[r²SCAN+rVV10] Na3GdH6 (P21/c): E_f = -0.3 eV/atom